## tetragonal Ca2Rh (I4/mcm, #140)
PBEsol results
elastic constant C33: 86.47 GPa
elastic constant C44: 15.48 GPa
orientationally averaged unscreened plasma frequency: 4.338 eV
ab-plane unscreened plasma frequency: 3.929 eV
Drude plasma frequency for light polarized along c: 5.060 eV
direction-averaged ρλ: 15.10 10⁻¹⁶ Ω m²

## orthorhombic Sc5SbAs4 (Immm, #71)
SevenNet-0 (machine-learned potential) results
remark: without LO-TO splitting
top zone-centre optical mode: 205 cm⁻¹

## Ba5SeS3Te (Cm)
r2SCAN results
remark: without LO-TO splitting
top zone-centre optical mode: 200 cm⁻¹

## GeSi7 (P-4m2)
PET-OMAD-S (machine-learned potential) results
volume: 20.3 Å³ per atom

## CaGeSeO6 (P312)
r2SCAN results
formation enthalpy: -1.73 eV/atom

## trigonal Be6TeO5 (P31m, #157)
LDA results
formation enthalpy: -2.21 eV/atom

## triclinic La2YScO6 (P1, #1)
HSE06 results
computed E_gap: 5.71 eV

## Mg2LiTlSe4 (Cm)
r2SCAN results
remark: doubtful
εs: 10.0

## TaNb3V2C3 (P3m1)
r2SCAN+rVV10+SOC results
DOS within ~0.2 eV of EF: 0.374 states/eV per atom

## Mg4Bi6O13 (Amm2)
LDA results
remark: doubtful: it includes the strain energy of another functional's geometry
formation enthalpy: -1.94 eV/atom

## tetragonal EuAgSeF (P4/nmm, #129), +2% uniaxial strain along [110]
PBEsol results
average Poisson strain: -0.678 %

## tetragonal YHfZn4 (P4/mmm, #123)
WC results
volume: 16.9 Å³ per atom

## hexagonal Ti4GaC2Se (P-6m2, #187)
SevenNet-l3i5 (machine-learned potential) results
Voigt–Reuss–Hill shear modulus: 75.36 GPa
VRH-averaged elastic modulus E: 191.8 GPa
elastic constant C11: 245.1 GPa
elastic constant C12: 93.13 GPa
elastic constant C13: 87.86 GPa
elastic constant C33: 235.2 GPa

## NbTiSi (Fmmm)
HSE06 results
DOS within ~0.2 eV of EF: 0.522 states/eV per atom

## monoclinic FrAgCu2Se2 (C2/m, #12)
PBEsol results
hole effective mass (harmonic mean over directions): 0.550 m_e
Voigt–Reuss–Hill shear modulus: 8.35 GPa
VRH-averaged elastic modulus E: 21.51 GPa
Voigt-Reuss-Hill Poisson ratio ν_VRH: 0.288
isotropic aggregate VP: 2.248 km s⁻¹

## chalcopyrite zinc tin nitride (I-42d, #122)
PBEsol results
volume: 13.4 Å³ per atom